Relaxed structures from a DFT study of Si2H6 adsorbed on Mo(110) precovered with 2.3 (Cp) per nm²

They can include metastable forms and reference structures, such as a clean host or a free molecule. Learned potentials proposed many of the starting structures, and made any amorphous part.

A slab (C20H26Mo100Si2), relaxed in rev-vdW-DF2 with the first 50 atoms held:
148
Lattice="13.6343 0 0 -4.5448 12.8545 0 0 0 27.5" pbc="T T F"
Mo 0 0 6
Mo 2.727 0 6
Mo 5.454 0 6
Mo 8.181 0 6
Mo 10.907 0 6
Mo -0.909 2.571 6
Mo 1.818 2.571 6
Mo 4.545 2.571 6
Mo 7.272 2.571 6
Mo 9.998 2.571 6
Mo -1.818 5.142 6
Mo 0.909 5.142 6
Mo 3.636 5.142 6
Mo 6.363 5.142 6
Mo 9.089 5.142 6
Mo -2.727 7.713 6
Mo 0 7.713 6
Mo 2.727 7.713 6
Mo 5.454 7.713 6
Mo 8.181 7.713 6
Mo -3.636 10.284 6
Mo -0.909 10.284 6
Mo 1.818 10.284 6
Mo 4.545 10.284 6
Mo 7.272 10.284 6
Mo 0.909 1.286 8.226
Mo 3.636 1.286 8.226
Mo 6.363 1.286 8.226
Mo 9.089 1.286 8.226
Mo 11.816 1.286 8.226
Mo 0 3.856 8.226
Mo 2.727 3.856 8.226
Mo 5.454 3.856 8.226
Mo 8.181 3.856 8.226
Mo 10.907 3.856 8.226
Mo -0.909 6.427 8.226
Mo 1.818 6.427 8.226
Mo 4.545 6.427 8.226
Mo 7.272 6.427 8.226
Mo 9.999 6.427 8.226
Mo -1.818 8.998 8.226
Mo 0.909 8.998 8.226
Mo 3.636 8.998 8.226
Mo 6.363 8.998 8.226
Mo 9.089 8.998 8.226
Mo -2.727 11.569 8.226
Mo 0 11.569 8.226
Mo 2.727 11.569 8.226
Mo 5.454 11.569 8.226
Mo 8.181 11.569 8.226
Mo 2.71 0.003 10.446
Mo 10.928 0.019 10.423
Mo 7.255 2.586 10.44
Mo -1.802 5.144 10.445
Mo 0.942 5.141 10.441
Mo 6.378 5.145 10.45
Mo 9.09 5.159 10.433
Mo -2.731 7.726 10.397
Mo -0.894 10.302 10.446
Mo 4.56 10.281 10.433
Mo 7.272 10.292 10.429
Mo 0.917 12.853 10.431
Mo 8.205 0.006 10.455
Mo 1.813 2.573 10.493
Mo 4.534 2.575 10.464
Mo 9.983 2.582 10.463
Mo 12.717 2.551 10.453
Mo 3.653 5.15 10.46
Mo -0.016 7.719 10.463
Mo 2.699 7.721 10.472
Mo 5.435 7.709 10.494
Mo 8.162 7.737 10.46
Mo -3.627 10.273 10.462
Mo 1.84 10.274 10.481
Mo -4.534 12.834 10.456
Mo -0.928 6.412 12.52
Mo 6.429 1.209 12.609
Mo 3.661 1.267 12.601
Mo 9.124 1.264 12.572
Mo 11.814 1.295 12.57
Mo 5.4 3.84 12.639
Mo 1.779 6.397 12.579
Mo 4.524 6.376 12.572
Mo 9.959 6.422 12.558
Mo 9.013 9.025 12.555
Mo -0.036 11.51 12.623
Mo 5.491 11.534 12.594
Mo 8.198 11.553 12.559
Mo 0.934 1.297 12.708
Mo 2.643 3.84 12.72
Mo 8.158 3.846 12.689
Mo -0.103 3.893 12.658
Mo 10.847 3.909 12.668
Mo 7.302 6.409 12.689
Mo -1.877 8.941 12.65
Mo 0.851 9.022 12.686
Mo 6.367 9.014 12.702
Mo 2.799 11.531 12.677
Mo -2.694 11.569 12.693
Mo 3.604 8.978 12.754
H 7.641 0.426 13.772
H 3.737 1.336 14.487
Si 5.187 2.089 14.535
H 5.134 3.768 14.52
C 10.17 5.372 14.622
C 8.929 6.221 14.628
C -0.025 10.357 14.642
C -1.281 11.198 14.628
C 7.786 5.283 14.747
C -0.478 8.944 14.714
C -2.415 10.248 14.723
C 5.768 10.361 14.655
C 4.624 11.311 14.69
C -0.063 2.425 14.769
C -0.181 3.89 14.819
C 9.718 3.967 14.751
C 1.194 4.403 14.765
C 5.185 8.998 14.761
C 3.396 10.499 14.787
C 1.331 2.052 14.881
C 2.121 3.299 14.885
C 8.285 3.939 14.931
C -1.911 8.906 14.893
C 3.75 9.104 14.968
H 12.754 1.775 15.105
H 1.44 5.418 15.101
H 0.15 8.143 15.12
H -3.391 10.533 15.127
H 10.341 3.175 15.18
H 6.816 5.574 15.164
H 11.034 5.717 15.199
H 8.928 7.142 15.222
H 5.739 8.156 15.185
H 6.685 10.612 15.194
H 2.492 10.904 15.243
H 0.755 10.68 15.337
H -1.286 12.095 15.255
H 4.703 12.246 15.253
H 1.649 1.156 15.416
H 7.746 3.132 15.421
H -0.973 4.394 15.374
H -2.462 8.092 15.361
H 3.034 3.408 15.472
H 3.159 8.382 15.528
Si 5.374 1.741 16.848
H 5.189 0.272 17.081
H 6.725 2.127 17.364
H 4.348 2.47 17.662

A slab (C20H26Mo100Si2), relaxed in rev-vdW-DF2 with the first 50 atoms held:
148
Lattice="13.6343 0 0 -4.5448 12.8545 0 0 0 27.5" pbc="T T F"
Mo 0 0 6
Mo 2.727 0 6
Mo 5.454 0 6
Mo 8.181 0 6
Mo 10.907 0 6
Mo -0.909 2.571 6
Mo 1.818 2.571 6
Mo 4.545 2.571 6
Mo 7.272 2.571 6
Mo 9.998 2.571 6
Mo -1.818 5.142 6
Mo 0.909 5.142 6
Mo 3.636 5.142 6
Mo 6.363 5.142 6
Mo 9.089 5.142 6
Mo -2.727 7.713 6
Mo 0 7.713 6
Mo 2.727 7.713 6
Mo 5.454 7.713 6
Mo 8.181 7.713 6
Mo -3.636 10.284 6
Mo -0.909 10.284 6
Mo 1.818 10.284 6
Mo 4.545 10.284 6
Mo 7.272 10.284 6
Mo 0.909 1.286 8.226
Mo 3.636 1.286 8.226
Mo 6.363 1.286 8.226
Mo 9.089 1.286 8.226
Mo 11.816 1.286 8.226
Mo 0 3.856 8.226
Mo 2.727 3.856 8.226
Mo 5.454 3.856 8.226
Mo 8.181 3.856 8.226
Mo 10.907 3.856 8.226
Mo -0.909 6.427 8.226
Mo 1.818 6.427 8.226
Mo 4.545 6.427 8.226
Mo 7.272 6.427 8.226
Mo 9.999 6.427 8.226
Mo -1.818 8.998 8.226
Mo 0.909 8.998 8.226
Mo 3.636 8.998 8.226
Mo 6.363 8.998 8.226
Mo 9.089 8.998 8.226
Mo -2.727 11.569 8.226
Mo 0 11.569 8.226
Mo 2.727 11.569 8.226
Mo 5.454 11.569 8.226
Mo 8.181 11.569 8.226
Mo 2.744 0.012 10.444
Mo 10.913 0.007 10.428
Mo 4.533 2.6 10.437
Mo 7.263 2.561 10.444
Mo 0.895 5.123 10.438
Mo 9.095 5.163 10.445
Mo -2.696 7.712 10.437
Mo 2.72 7.703 10.409
Mo 4.532 10.265 10.447
Mo 9.991 10.272 10.444
Mo 5.471 0.004 10.463
Mo 1.81 2.571 10.457
Mo 9.979 2.581 10.476
Mo 12.714 2.555 10.45
Mo -1.815 5.137 10.459
Mo 6.385 5.126 10.459
Mo 3.627 5.16 10.461
Mo 0.02 7.711 10.461
Mo 5.47 7.696 10.464
Mo 8.179 7.729 10.466
Mo -0.93 10.3 10.456
Mo 1.798 10.293 10.463
Mo 7.25 10.296 10.477
Mo -4.529 12.839 10.476
Mo 3.655 12.839 10.476
Mo 6.378 1.28 12.549
Mo 9.09 1.272 12.546
Mo 4.602 6.411 12.536
Mo -1.81 8.967 12.546
Mo 0.874 9.046 12.536
Mo 8.168 11.564 12.545
Mo 3.614 1.276 12.603
Mo 11.814 1.281 12.552
Mo 5.417 3.848 12.555
Mo 0.012 3.877 12.629
Mo 9.997 6.406 12.614
Mo 3.656 9.026 12.58
Mo 9.083 9.009 12.552
Mo 0.938 1.252 12.67
Mo 8.153 3.829 12.702
Mo 2.684 3.889 12.665
Mo 10.868 3.875 12.671
Mo -0.866 6.403 12.67
Mo 7.312 6.432 12.716
Mo 1.851 6.476 12.664
Mo 6.324 8.981 12.715
Mo -2.742 11.531 12.707
Mo 2.724 11.526 12.715
Mo -0.005 11.61 12.712
Mo 5.475 11.597 12.716
C 3.776 0.124 14.634
C 2.554 1.006 14.637
C 1.162 4.188 14.636
C -0.071 5.056 14.639
C 8.845 6.163 14.648
C 4.721 9.229 14.638
C 3.49 10.101 14.639
C 9.639 3.912 14.749
C 2.32 5.114 14.721
C 10.091 5.32 14.658
C 0.41 6.459 14.723
C 1.386 0.099 14.752
C 7.703 5.221 14.751
C 5.88 10.148 14.762
C 3.971 11.499 14.764
C -1.266 11.585 14.754
C 8.207 3.876 14.935
C 1.844 6.467 14.904
C -2.699 11.599 14.948
C 5.405 11.501 14.953
H 3.293 4.814 15.121
H -0.202 7.271 15.127
H 0.422 0.423 15.159
H 4.64 0.436 15.23
H 2.584 1.914 15.246
H 10.269 3.111 15.15
H 6.735 5.513 15.168
H 8.842 7.079 15.246
H 4.705 8.312 15.237
H 2.63 9.78 15.236
H 6.839 9.832 15.184
H -0.657 10.776 15.169
H 3.354 12.299 15.187
H 1.143 3.305 15.282
H -0.896 4.741 15.286
H 10.923 5.655 15.283
H 4.896 3.026 15.433
H 7.667 3.066 15.422
H 2.406 7.263 15.39
H -3.267 10.812 15.44
H 5.963 12.288 15.456
Si 5.086 2.974 16.93
H 6.266 2.096 17.211
H 5.407 4.357 17.404
H 1.972 2.889 17.648
H 3.011 0.694 17.781
Si 3.203 2.147 18.061
H 3.391 2.333 19.532

A slab (C20H26Mo100Si2), relaxed in rev-vdW-DF2 with the first 50 atoms held:
148
Lattice="13.6343 0 0 -4.5448 12.8545 0 0 0 27.5" pbc="T T F"
Mo 0 0 6
Mo 2.727 0 6
Mo 5.454 0 6
Mo 8.181 0 6
Mo 10.907 0 6
Mo -0.909 2.571 6
Mo 1.818 2.571 6
Mo 4.545 2.571 6
Mo 7.272 2.571 6
Mo 9.998 2.571 6
Mo -1.818 5.142 6
Mo 0.909 5.142 6
Mo 3.636 5.142 6
Mo 6.363 5.142 6
Mo 9.089 5.142 6
Mo -2.727 7.713 6
Mo 0 7.713 6
Mo 2.727 7.713 6
Mo 5.454 7.713 6
Mo 8.181 7.713 6
Mo -3.636 10.284 6
Mo -0.909 10.284 6
Mo 1.818 10.284 6
Mo 4.545 10.284 6
Mo 7.272 10.284 6
Mo 0.909 1.286 8.226
Mo 3.636 1.286 8.226
Mo 6.363 1.286 8.226
Mo 9.089 1.286 8.226
Mo 11.816 1.286 8.226
Mo 0 3.856 8.226
Mo 2.727 3.856 8.226
Mo 5.454 3.856 8.226
Mo 8.181 3.856 8.226
Mo 10.907 3.856 8.226
Mo -0.909 6.427 8.226
Mo 1.818 6.427 8.226
Mo 4.545 6.427 8.226
Mo 7.272 6.427 8.226
Mo 9.999 6.427 8.226
Mo -1.818 8.998 8.226
Mo 0.909 8.998 8.226
Mo 3.636 8.998 8.226
Mo 6.363 8.998 8.226
Mo 9.089 8.998 8.226
Mo -2.727 11.569 8.226
Mo 0 11.569 8.226
Mo 2.727 11.569 8.226
Mo 5.454 11.569 8.226
Mo 8.181 11.569 8.226
Mo 2.743 0 10.448
Mo 10.909 0.012 10.43
Mo 1.812 2.553 10.411
Mo 4.55 2.594 10.437
Mo 7.251 2.575 10.445
Mo 6.371 5.15 10.445
Mo 9.08 5.145 10.431
Mo 3.635 5.154 10.417
Mo 0.012 7.709 10.441
Mo 2.709 7.704 10.442
Mo 5.47 7.728 10.425
Mo 9.994 10.266 10.434
Mo -0.893 2.558 10.457
Mo 9.989 2.581 10.467
Mo 0.891 5.145 10.46
Mo 11.8 5.141 10.472
Mo -2.707 7.695 10.463
Mo 8.189 7.72 10.476
Mo -0.906 10.283 10.483
Mo 1.802 10.294 10.459
Mo 4.521 10.276 10.452
Mo 7.253 10.306 10.466
Mo -4.528 12.836 10.474
Mo 0.932 12.847 10.456
Mo 3.649 12.849 10.463
Mo 9.075 9.004 12.545
Mo 8.18 11.564 12.547
Mo 3.592 1.222 12.577
Mo 6.413 1.316 12.59
Mo 9.107 1.342 12.564
Mo 11.819 1.292 12.559
Mo 0.001 3.827 12.577
Mo 2.68 3.842 12.559
Mo 8.195 3.882 12.641
Mo 10.986 3.85 12.612
Mo 4.551 6.425 12.579
Mo -1.875 8.962 12.572
Mo 3.64 9.081 12.599
Mo 0.949 1.28 12.694
Mo 5.406 3.79 12.674
Mo -0.878 6.44 12.717
Mo 1.872 6.445 12.714
Mo 7.258 6.403 12.672
Mo 9.966 6.388 12.717
Mo 0.901 8.97 12.665
Mo 6.297 9.041 12.689
Mo -2.761 11.507 12.697
Mo -0.002 11.618 12.705
Mo 2.722 11.593 12.702
Mo 5.487 11.635 12.69
H 5.942 7.279 13.696
H 5.835 2.506 13.984
H 2.433 4.005 14.398
Si 3.84 4.968 14.461
C 3.716 0.135 14.628
C 2.493 1.015 14.63
C -0.893 8.095 14.643
C 4.734 9.376 14.65
C 3.524 10.268 14.64
C 9.955 4.748 14.655
C -1.324 11.599 14.748
C 4.032 11.655 14.741
C 1.329 0.115 14.759
C 8.661 4.054 14.796
C 7.652 5.103 14.785
C 0.65 6.371 14.795
C 8.331 6.395 14.839
C 1.399 7.635 14.754
C 0.435 8.739 14.791
C 5.91 10.269 14.76
H 10.896 4.24 14.947
C 9.765 6.181 14.895
C -0.767 6.657 14.884
H -1.817 8.626 14.944
C -2.756 11.613 14.939
C 5.464 11.631 14.934
H 3.429 12.478 15.138
H 0.369 0.443 15.17
H 4.578 0.46 15.219
H 2.524 1.948 15.196
H 6.645 4.954 15.172
H 1.056 5.451 15.215
H 2.381 7.722 15.219
H 4.704 8.454 15.241
H 6.874 9.944 15.161
H -0.722 10.806 15.185
H 7.87 7.285 15.267
H 2.67 9.975 15.255
H 8.54 3.127 15.359
H -3.327 10.825 15.426
H 6.042 12.425 15.402
H -1.444 6.04 15.469
H 10.424 6.821 15.478
H 0.601 9.574 15.479
Si 3.873 5.078 16.802
H 5.134 5.755 17.243
H 2.719 5.873 17.336
H 3.824 3.72 17.432

A slab (C20H26Mo100Si2), relaxed in rev-vdW-DF2 with the first 50 atoms held:
148
Lattice="13.6343 0 0 -4.5448 12.8545 0 0 0 27.5" pbc="T T F"
Mo 0 0 6
Mo 2.727 0 6
Mo 5.454 0 6
Mo 8.181 0 6
Mo 10.907 0 6
Mo -0.909 2.571 6
Mo 1.818 2.571 6
Mo 4.545 2.571 6
Mo 7.272 2.571 6
Mo 9.998 2.571 6
Mo -1.818 5.142 6
Mo 0.909 5.142 6
Mo 3.636 5.142 6
Mo 6.363 5.142 6
Mo 9.089 5.142 6
Mo -2.727 7.713 6
Mo 0 7.713 6
Mo 2.727 7.713 6
Mo 5.454 7.713 6
Mo 8.181 7.713 6
Mo -3.636 10.284 6
Mo -0.909 10.284 6
Mo 1.818 10.284 6
Mo 4.545 10.284 6
Mo 7.272 10.284 6
Mo 0.909 1.286 8.226
Mo 3.636 1.286 8.226
Mo 6.363 1.286 8.226
Mo 9.089 1.286 8.226
Mo 11.816 1.286 8.226
Mo 0 3.856 8.226
Mo 2.727 3.856 8.226
Mo 5.454 3.856 8.226
Mo 8.181 3.856 8.226
Mo 10.907 3.856 8.226
Mo -0.909 6.427 8.226
Mo 1.818 6.427 8.226
Mo 4.545 6.427 8.226
Mo 7.272 6.427 8.226
Mo 9.999 6.427 8.226
Mo -1.818 8.998 8.226
Mo 0.909 8.998 8.226
Mo 3.636 8.998 8.226
Mo 6.363 8.998 8.226
Mo 9.089 8.998 8.226
Mo -2.727 11.569 8.226
Mo 0 11.569 8.226
Mo 2.727 11.569 8.226
Mo 5.454 11.569 8.226
Mo 8.181 11.569 8.226
Mo 2.745 0.012 10.444
Mo 10.914 0.009 10.434
Mo 4.535 2.599 10.436
Mo 7.264 2.559 10.444
Mo 0.894 5.121 10.436
Mo 9.094 5.163 10.443
Mo -2.697 7.713 10.436
Mo 2.719 7.701 10.406
Mo 4.532 10.266 10.444
Mo 9.99 10.273 10.444
Mo 5.471 0.005 10.464
Mo 1.813 2.571 10.456
Mo 9.983 2.578 10.48
Mo 12.714 2.554 10.456
Mo -1.816 5.138 10.456
Mo 6.384 5.127 10.455
Mo 3.626 5.16 10.461
Mo 0.02 7.71 10.461
Mo 5.469 7.696 10.46
Mo 8.179 7.73 10.463
Mo -0.93 10.299 10.455
Mo 1.797 10.293 10.461
Mo 7.249 10.299 10.478
Mo -4.533 12.842 10.48
Mo 3.657 12.838 10.479
Mo 9.085 1.27 12.546
Mo 5.421 3.854 12.546
Mo 4.599 6.408 12.535
Mo -1.808 8.968 12.545
Mo 0.873 9.044 12.535
Mo 8.167 11.562 12.546
Mo 3.621 1.277 12.614
Mo 6.376 1.284 12.553
Mo 11.819 1.29 12.599
Mo 0.017 3.88 12.613
Mo 9.996 6.413 12.613
Mo 3.649 9.019 12.569
Mo 9.083 9.011 12.552
Mo 0.949 1.252 12.665
Mo 8.15 3.834 12.705
Mo 2.691 3.887 12.667
Mo 10.863 3.881 12.661
Mo -0.868 6.405 12.666
Mo 7.311 6.437 12.71
Mo 1.848 6.47 12.668
Mo 6.322 8.976 12.709
Mo -2.739 11.531 12.704
Mo 2.723 11.525 12.714
Mo -0.004 11.61 12.712
Mo 5.471 11.591 12.719
C 3.786 0.111 14.647
C 1.141 4.167 14.63
C -0.089 5.037 14.628
C 8.832 6.189 14.647
C 4.695 9.189 14.634
C 3.469 10.066 14.635
C 1.399 0.089 14.741
C 2.57 0.996 14.655
C 9.621 3.939 14.737
C 2.301 5.09 14.724
C 10.077 5.348 14.656
C 0.395 6.439 14.724
C 7.69 5.247 14.755
C 5.858 10.099 14.759
C 3.955 11.462 14.761
C -1.257 11.572 14.754
C 8.191 3.902 14.939
C 1.829 6.444 14.908
C 5.389 11.453 14.947
C -2.692 11.586 14.939
H 0.432 0.406 15.141
H 12.081 1.71 15.069
H 10.248 3.135 15.131
H 3.27 4.782 15.13
H -0.218 7.25 15.13
H 4.65 0.421 15.242
H 6.721 5.541 15.169
H 8.828 7.11 15.238
H 4.673 8.264 15.221
H 2.602 9.747 15.224
H 6.815 9.78 15.187
H -0.652 10.759 15.166
H 3.346 12.263 15.194
H 2.6 1.889 15.287
H 1.123 3.277 15.266
H -0.926 4.725 15.259
H 10.905 5.678 15.29
H 7.65 3.098 15.433
H 2.39 7.237 15.401
H -3.264 10.802 15.431
H 5.944 12.226 15.469
Si 11.828 1.455 16.551
H 10.35 1.344 16.759
H 12.448 0.142 16.91
H 12.002 4.46 17.608
H 0.517 3.322 17.724
Si -0.955 3.165 17.916
H 12.414 2.816 19.344

A slab (C20H26Mo100Si2), relaxed in rev-vdW-DF2 with the first 50 atoms held:
148
Lattice="13.6343 0 0 -4.5448 12.8545 0 0 0 27.5" pbc="T T F"
Mo 0 0 6
Mo 2.727 0 6
Mo 5.454 0 6
Mo 8.181 0 6
Mo 10.907 0 6
Mo -0.909 2.571 6
Mo 1.818 2.571 6
Mo 4.545 2.571 6
Mo 7.272 2.571 6
Mo 9.998 2.571 6
Mo -1.818 5.142 6
Mo 0.909 5.142 6
Mo 3.636 5.142 6
Mo 6.363 5.142 6
Mo 9.089 5.142 6
Mo -2.727 7.713 6
Mo 0 7.713 6
Mo 2.727 7.713 6
Mo 5.454 7.713 6
Mo 8.181 7.713 6
Mo -3.636 10.284 6
Mo -0.909 10.284 6
Mo 1.818 10.284 6
Mo 4.545 10.284 6
Mo 7.272 10.284 6
Mo 0.909 1.286 8.226
Mo 3.636 1.286 8.226
Mo 6.363 1.286 8.226
Mo 9.089 1.286 8.226
Mo 11.816 1.286 8.226
Mo 0 3.856 8.226
Mo 2.727 3.856 8.226
Mo 5.454 3.856 8.226
Mo 8.181 3.856 8.226
Mo 10.907 3.856 8.226
Mo -0.909 6.427 8.226
Mo 1.818 6.427 8.226
Mo 4.545 6.427 8.226
Mo 7.272 6.427 8.226
Mo 9.999 6.427 8.226
Mo -1.818 8.998 8.226
Mo 0.909 8.998 8.226
Mo 3.636 8.998 8.226
Mo 6.363 8.998 8.226
Mo 9.089 8.998 8.226
Mo -2.727 11.569 8.226
Mo 0 11.569 8.226
Mo 2.727 11.569 8.226
Mo 5.454 11.569 8.226
Mo 8.181 11.569 8.226
Mo 2.744 0.011 10.444
Mo 10.913 0.007 10.428
Mo 4.533 2.599 10.437
Mo 7.262 2.56 10.444
Mo 0.895 5.122 10.438
Mo 9.095 5.163 10.445
Mo -2.696 7.711 10.438
Mo 2.72 7.703 10.409
Mo 4.532 10.265 10.447
Mo 9.991 10.271 10.444
Mo 5.47 0.004 10.464
Mo 1.81 2.571 10.457
Mo 9.979 2.58 10.475
Mo 12.714 2.555 10.45
Mo -1.815 5.136 10.46
Mo 6.384 5.125 10.459
Mo 3.627 5.159 10.461
Mo 0.02 7.71 10.462
Mo 5.469 7.696 10.464
Mo 8.179 7.728 10.466
Mo -0.93 10.3 10.456
Mo 1.798 10.293 10.463
Mo 7.25 10.295 10.476
Mo -4.53 12.839 10.476
Mo 3.655 12.839 10.476
Mo 6.378 1.279 12.549
Mo 9.09 1.27 12.545
Mo 4.602 6.411 12.536
Mo -1.81 8.965 12.546
Mo 0.874 9.046 12.536
Mo 8.167 11.563 12.544
Mo 3.613 1.275 12.604
Mo 11.814 1.281 12.552
Mo 5.416 3.847 12.555
Mo 0.012 3.876 12.629
Mo 9.996 6.403 12.616
Mo 3.656 9.026 12.58
Mo 9.082 9.008 12.552
Mo 0.938 1.25 12.671
Mo 8.151 3.828 12.7
Mo 2.684 3.888 12.664
Mo 10.867 3.874 12.672
Mo -0.866 6.402 12.67
Mo 7.312 6.431 12.716
Mo 1.851 6.475 12.664
Mo 6.324 8.98 12.715
Mo -2.742 11.528 12.705
Mo 2.724 11.526 12.715
Mo -0.006 11.609 12.711
Mo 5.474 11.597 12.716
C 3.77 0.119 14.633
C 2.546 0.998 14.637
C 1.162 4.187 14.636
C -0.07 5.056 14.639
C 8.844 6.154 14.647
C 4.722 9.229 14.638
C 3.49 10.101 14.639
C 9.63 3.899 14.748
C 2.321 5.112 14.72
C 7.699 5.215 14.749
C 10.088 5.306 14.656
C 0.413 6.459 14.723
C 1.38 0.088 14.751
C 5.88 10.148 14.762
C 3.971 11.499 14.763
C -1.268 11.579 14.752
C 8.198 3.869 14.934
C 1.847 6.465 14.904
C -2.701 11.588 14.945
C 5.405 11.501 14.953
H 10.257 3.096 15.149
H 3.295 4.811 15.118
H -0.199 7.271 15.128
H 0.415 0.409 15.158
H 4.632 0.433 15.233
H 2.574 1.905 15.247
H 6.731 5.511 15.164
H 8.844 7.068 15.249
H 4.705 8.311 15.236
H 2.63 9.78 15.236
H 6.84 9.832 15.184
H -0.657 10.771 15.165
H 3.354 12.298 15.186
H 1.143 3.304 15.281
H -0.895 4.742 15.286
H 10.919 5.637 15.284
H 7.655 3.061 15.419
H 2.41 7.261 15.39
H -3.267 10.8 15.436
H 4.9 3.001 15.453
H 5.963 12.288 15.455
Si 5.041 3.041 16.955
H 6.263 2.261 17.324
H 5.253 4.465 17.36
H 1.919 2.817 17.625
H 3.065 0.68 17.817
Si 3.179 2.147 18.07
H 3.333 2.37 19.54
